[rev-vdW-DF2] MoSeTe (#186), 2D sheet, 1 layer (remark: doubtful): E_vac − E_CBM = 4.39 eV